Computed values

* 1T-SnSSe: PBE+D3(BJ) (remark: doubtful) static dielectric constant ε$_{0}$ 18.3
* zincblende BP (F$\bar{4}$3m), (001) plane strained biaxially by +1.5%: GGA-PBEsol lowest zone-center optical phonon frequency (negative if imaginary) 807.1 cm⁻¹
* tetragonal TaCl$_{4}$ (tantalum chloride) (P4/mcc): r²SCAN (remark: doubtful) N(E) within ~0.4 eV of E$_{F}$ 0.077 states/eV per atom
* tetragonal TaO$_{2}$Cl (P4/mmm): GGA-PBEsol formation energy from the elements -2.25 eV/atom
* chalcopyrite CuInSe$_{2}$ (I$\bar{4}$2d), +1.6% [110] uniaxial strain: GGA-PBEsol length of lattice vector a 5.812 Å, unit-cell edge length c 11.49 Å, mass density 5.758 g cm⁻³, average nearest-neighbor distance 2.454 Å, minimum distance from In to its nearest neighbors 2.620 Å, longest In–neighbour distance in the first coordination sphere 2.626 Å [experiment: unstrained CuInSe2 (chalcopyrite, I-42d): a = 5.79, c = 11.62 Å; unstrained CuInSe2 (tetragonal, I-42d): density = 5.78 g/cm³]
* tetragonal Cu$_{2}$NI (P$\bar{4}$m2): GGA-PBE N(E) within ~0.2 eV of E$_{F}$ 0.717 states/eV per atom, mean Fermi speed 3.000 10⁵ m/s
* monoclinic Rb$_{2}$CaHfSe$_{4}$ (rubidium calcium hafnium selenide) (C2/m), +2.4% [100] uniaxial strain: GGA-PBEsol calculated band gap 0.83 eV
* monoclinic Cd$_{3}$In$_{2}$GeO$_{8}$ (Cm), uniaxial [100] strain of -3%, laterally clamped: DFT-LDA average nearest-neighbor distance 1.999 Å, minimum distance from O to its nearest neighbors 1.756 Å, longest O–neighbour distance in the first coordination sphere 2.202 Å
* trigonal Al$_{3}$P$_{2}$As (P3m1): PBEsol+D3(BJ) single-crystal elastic constant C13 47.90 GPa, single-crystal elastic constant C33 162.4 GPa, single-crystal elastic constant C44 38.00 GPa, Poisson's ratio ν$_{H}$ in the Hill approximation 0.284, Vickers hardness predicted by an empirical model 6.546 GPa, polycrystalline longitudinal elastic wave velocity v$_{l}$ 7.046 km s⁻¹
* orthorhombic Nb$_{3}$WSi$_{8}$ (niobium tungsten silicide) (Immm), lattice fixed to that of Mo$_{3}$WSi$_{8}$: DFT-LDA N(E) within ~0.4 eV of E$_{F}$ 0.278 states/eV per atom
* rhombohedral Hf$_{5}$CN$_{4}$ (R$\bar{3}$m), +2% [0001] uniaxial strain: GGA-PBEsol average transverse strain -0.551 %
* monoclinic As$_{3}$SbSe$_{3}$Te$_{3}$ (Pm): PBE+D3(BJ) mean distance d$_{avg}$ of the 6 nearest atoms from the As site 2.856 Å
* orthorhombic Zr-W-Mo compound ZrWMo (Imma), (001) plane strained biaxially by +0.5%: vdW-DF-C09 N(E) within ~0.2 eV of E$_{F}$ 0.508 states/eV per atom, E$_{strained}$ − E$_{unstrained}$ 0.801 meV per atom, average in-plane stress (tensile positive) 1.368 GPa
* rhombohedral ScInO$_{3}$ (scandium indium oxide) (R3c): GGA-PBEsol mean atomic volume 12.1 A^3/atom
* monoclinic TaNbMo$_{4}$P$_{6}$ (tantalum niobium molybdenum phosphide) (Cm), (100) plane strained biaxially by -4.5%: PET-OMAD-S (machine-learned potential) mean atomic volume 14.0 A^3/atom
* 3R-MoS$_{2}$ (R3m), +2.4% [11$\bar{2}$0] uniaxial strain: WC calculated smallest valence-to-conduction band gap at the same k-point 1.651 eV
* cubic Ba$_{2}$TiSnO$_{6}$ (barium titanium tin oxide) (Fm$\bar{3}$m): GGA-PBEsol mean atomic volume 13.4 A^3/atom
* GeBiSbSe$_{4}$, 2D slab: GGA-PBE length of lattice vector a 4.090 Å, length of lattice vector b 7.179 Å, average nearest-neighbor distance 2.729 Å, thickness between the outermost atoms 10.34 Å
* cubic Li-Ga compound LiGa$_{3}$ (Pm$\bar{3}$m): r²SCAN bulk modulus 57 GPa
* beta-Ge$_{3}$N$_{4}$ (P6$_{3}$/m), (0001) plane strained biaxially by +3%: HSE06@PBE calculated band gap 2.44 eV
* rhombohedral In$_{5}$Cl$_{9}$ (indium chloride) (R$\bar{3}$c), (0001) plane strained biaxially by +1.2%: GGA-PBEsol ε$_{⊥}$ (normal to the (0001) plane) -0.500 %
* rhombohedral Hf$_{2}$Zr$_{3}$O$_{10}$ (hafnium zirconium oxide) (R$\bar{3}$m), -3% [0001] uniaxial strain: GGA-PBE mean atomic volume 11.0 A^3/atom
* hexagonal Cs$_{5}$NaSe$_{3}$ (cesium sodium selenide) (P$\bar{6}$2m): GGA-PBEsol electron band mass 0.30 m₀
* monoclinic Sn$_{2}$C$_{3}$Si$_{3}$ (Cm), +0.75% [001] uniaxial strain: GGA-PBEsol mean atomic volume 15.2 A^3/atom
* Y2BiAlO6 (Fm-3m), at 20 GPa: r2SCAN+rVV10 calculated band gap 0.00 eV
* In5SbAs4 (I-4m2): vdW-DF mean atomic volume 32.9 A^3/atom
* trigonal EuCd$_{2}$Sb$_{2}$ (europium cadmium antimonide) (P$\bar{3}$m1), P = 6 GPa: SevenNet-0 (machine-learned potential) mean atomic volume 26.8 A^3/atom
* zincblende SnC, +0.8% [110] uniaxial strain: PBEsol+D3(BJ) mean atomic volume 15.6 A^3/atom
* monoclinic ZrTi$_{3}$Ge$_{4}$Si$_{4}$ (C2), +1% [001] uniaxial strain: GGA-PBE mean atomic volume 16.0 A^3/atom
* SiC (P-6m2), started as WC type: LAK N(E) within ~0.2 eV of E$_{F}$ 0.264 states/eV per atom, mean Fermi speed 11.50 10⁵ m/s
* tetragonal W-Co compound WCo$_{2}$ (I4/mmm): GGA-PBEsol net magnetization 0.71 μB/atom
* tetragonal PbTiO$_{3}$ (P4mm), (001) plane strained biaxially by +0.5%: GGA-PBEsol calculated band gap 1.90 eV